Computed values

[HSE06] interstitial H near the monoclinic HfO2(001)/amorphous SiO2 interface, 1.5 Å inside a-SiO2 from interface 1, coordinated by 1 O (q = +1) or 1 Si (q = -1) (remark: one site in one model; the H stays a proton, with its electrons on the stack's own atoms; this method missed its lab check): A_iso(177Hf) of the atom with the highest spin population, q = 0 = -33.6 MHz
[HSE06] O vacancy near the interface of a HfO2 and SiO2 bilayer on Si(001), HfO2 outermost, in amorphous HfO2, 2.7 Å from the first SiO2/HfO2 interface (interface 2), site coordinated by 3 Hf (remark: one site in one model; this method missed its lab check): A_iso(177Hf) of the atom with the highest spin population, q = +1 = 159.3 MHz